crystal; case; theory; remark; result
chlorine adatom on Al-terminated RuAl(100) bearing 5.6 preadsorbed chlorine atoms per square nanometre; lateral cell area: 1.07 nm²; rev-vdW-DF2; the search may have missed a lower arrangement of the layer; "net Bader charge of the adsorbate -0.80 e; change in work function due to adsorption 0.26 eV; highest harmonic wavenumber of the adsorbate 305 1/cm"
Ni(C2H4)Cl* on Al-terminated NiAl(100); -; rev-vdW-DF2; -; "net Bader charge of the adsorbate -3.09 e; change in work function due to adsorption of one adsorbate per 1.0 nm² 0.21 eV; highest harmonic wavenumber of the adsorbate 2957 1/cm"
SiHCl3 adsorbed on Si-terminated CoSi2(111) precovered with 3.4 (EtCp) per nm²; 1.49 nm² cell; rev-vdW-DF2; the layer has a lower arrangement that the search missed; "net Bader charge of the adsorbate -0.01 e; change in work function due to adsorption 0.21 eV; highest harmonic wavenumber of the adsorbate 2249 1/cm"
WOCl4 on Si-terminated tetragonal WSi2(112) in the presence of preadsorbed oxygen (12.1 × 10¹⁴ atoms/cm²); lateral cell area: 1.24 nm²; rev-vdW-DF2; "the surface itself rearranges; it may split as it lands; may include a further rebuilding of the surface"; "net Bader charge of the adsorbate -0.82 e; change in work function due to adsorption -0.19 eV; highest harmonic wavenumber of the adsorbate 760 1/cm"
CH2 adsorbed on Ru(0001) precovered with 2.9 tmm per nm²; 1.02 nm² cell, tmm: trimethylenemethane; rev-vdW-DF2; -; "net Bader charge of the adsorbate -0.46 e; change in work function due to adsorption -0.01 eV; highest harmonic wavenumber of the adsorbate 2884 1/cm"
HfCp(NMe2)3 adsorbed on fluorinated rutile SnO2(110), with 4.7 terminal F and 4.7 bridging F per nm²; adsorbed without dissociation, 0.78/nm²; r2SCAN+rVV10; "the gap nearly closes, so it's sensitive to the cell and method; at best metastable, as a reacted form is lower in r2SCAN+rVV10"; "net Bader charge of the adsorbate 0.97 e; ΔE_vac on adsorption -3.87 eV; adsorbate spin magnetic moment from Hirshfeld partitioning (absolute value) 0.97 Bohr magnetons"
pyridine adsorbed on bare anatase TiO2(001); adsorbed without dissociation, 0.78/nm²; r2SCAN+rVV10; "the real surface's reconstruction is left out; the surface is metastable, as it has a lower form; a bond of the surface opens"; "net Bader charge of the adsorbate 0.13 e; ΔE_vac on adsorption -0.69 eV"
Ni(CH2CHCH2)Cp adsorbed on Si-terminated NiSi2(111) precovered with 15.6 Si per nm²; lateral cell area: 1.15 nm²; rev-vdW-DF2; -; "net Bader charge of the adsorbate -0.61 e; change in work function due to adsorption -0.50 eV; highest harmonic wavenumber of the adsorbate 3157 1/cm"
iridium acetylacetonate Ir(acac)3 on iridium (111) precovered with boron at 23.0 atoms/nm²; 1.61 nm² cell, acac: acetylacetonate; rev-vdW-DF2; "the layer has a lower arrangement that the search missed; the search may have missed a lower arrangement of the layer"; "net Bader charge of the adsorbate 0.13 e; change in work function due to adsorption -1.64 eV; highest harmonic wavenumber of the adsorbate 3112 1/cm"
Si2Cl6 adsorbed on single-layer WS2 without a substrate; adsorbed without dissociation, 0.72/nm²; r2SCAN+rVV10; -; "net Bader charge of the adsorbate 0.00 e; ΔE_vac on adsorption -0.06 eV"
SiHCl2 on Co/Si-terminated CoSi(100) in the presence of preadsorbed CO (3.4 × 10¹⁴ cm⁻²); lateral cell area: 1.17 nm²; rev-vdW-DF2; -; "net Bader charge of the adsorbate -0.07 e; change in work function due to adsorption -0.02 eV; highest harmonic wavenumber of the adsorbate 1667 1/cm"
Pt(MeCp)Me3 adsorbed on bare Ni (111); adsorbed without dissociation, 1.20/nm²; r2SCAN+rVV10; partly dissociated, with a bond stretched by over 18%; "net Bader charge of the adsorbate -0.68 e; adsorbate-induced work function change -1.05 eV; adsorbate spin magnetic moment from Hirshfeld partitioning (absolute value) 0.15 Bohr magnetons"
MoCp2Cl2 adsorbed on Mo(110) precovered with 11.4 Si per nm²; lateral cell area: 1.75 nm²; rev-vdW-DF2; the surface itself rearranges; "net Bader charge of the adsorbate -0.02 e; change in work function due to adsorption -1.02 eV; highest harmonic wavenumber of the adsorbate 3175 1/cm"
CCHCHCHCCHCHC adsorbed on Pt(111); -; rev-vdW-DF2; -; "net Bader charge of the adsorbate -0.32 e; change in work function due to adsorption of one adsorbate per 1.29 nm² -1.19 eV; highest harmonic wavenumber of the adsorbate 3096 1/cm"
TiN(111) with 1 ML NH on the next N sites and adsorbed Co(CO)3(NO); adsorbed without dissociation, 1.08/nm²; r2SCAN+rVV10; an idealized termination; "net Bader charge of the adsorbate -0.24 e; adsorbate-induced work function change 0.98 eV"
aniline adsorbed on fluorinated α-Al2O3(1-102), with 8.2 terminal F and 8.2 bridging F per nm²; adsorbed without dissociation, 0.82/nm²; r2SCAN+rVV10; "the surface is metastable, as it has a lower form; a bond of the surface opens"; "net Bader charge of the adsorbate 0.09 e; ΔE_vac on adsorption -1.89 eV"
SiCl2SiCl3 adsorbed on Si/Ti-terminated Ti5Si3(0001); -; rev-vdW-DF2; "the program warned about an electronic state; some starts fell apart, so it may be short-lived"; "net Bader charge of the adsorbate -0.94 e; change in work function due to adsorption of one adsorbate per 1.44 nm² 0.29 eV; highest harmonic wavenumber of the adsorbate 553 1/cm"
SiClF2* on Si-terminated HfSi(210) (cell axes b < c < a); -; rev-vdW-DF2; -; "net Bader charge of the adsorbate -0.82 e; change in work function due to adsorption of one adsorbate per 1.07 nm² 0.55 eV; highest harmonic wavenumber of the adsorbate 829 1/cm"
SiMe3Cl adsorbed on a free monolayer of MoSe2; adsorbed without dissociation, 0.66/nm²; r2SCAN+rVV10; -; "net Bader charge of the adsorbate -0.01 e; ΔE_vac on adsorption -0.28 eV"
TaBr5 adsorbed on Si-terminated TaSi2(10-12) precovered with 3.9 N(CH3)2 per nm²; 1.53 nm² cell; rev-vdW-DF2; it may split as it lands; "net Bader charge of the adsorbate -0.33 e; change in work function due to adsorption 1.06 eV; highest harmonic wavenumber of the adsorbate 263 1/cm"
Rh(cyclo[CH2CHCHCHCHCH])(MeCp) adsorbed on Rh(100); -; rev-vdW-DF2; a bond is so stretched that an adsorbate may be little more than its pieces; "net Bader charge of the adsorbate -0.29 e; change in work function due to adsorption of one adsorbate per 1.82 nm² -1.03 eV; highest harmonic wavenumber of the adsorbate 3095 1/cm"
SiHMe3 adsorbed on hydroxylated monoclinic HfO2(001), with 7.6 bridging OH per nm²; coverage 0.95 per nm², intact; r2SCAN+rVV10; -; "net Bader charge of the adsorbate 0.04 e; ΔE_vac on adsorption -0.44 eV"
Si3H8* on Si-terminated C54-TiSi2(111) precovered by F* at 13.2 nm⁻²; lateral cell area: 1.36 nm²; rev-vdW-DF2; "the surface itself rearranges; the layer rearranges into a lower form than its reference; it may split as it lands; the layer has a lower arrangement that the search missed; the search may have missed a lower arrangement of the layer; may include a further rebuilding of the surface; the layer is metastable"; "net Bader charge of the adsorbate 0.05 e; change in work function due to adsorption -0.14 eV; highest harmonic wavenumber of the adsorbate 2187 1/cm"
SiH3 adsorbed on Ni-terminated δ-Ni2Si(100) (axes b < a < c) precovered with 5.7 CO per nm²; 1.05 nm² cell; rev-vdW-DF2; the layer rearranges into a higher form than its reference, and a lower one may exist; "net Bader charge of the adsorbate 0.16 e; change in work function due to adsorption -0.12 eV; highest harmonic wavenumber of the adsorbate 2150 1/cm"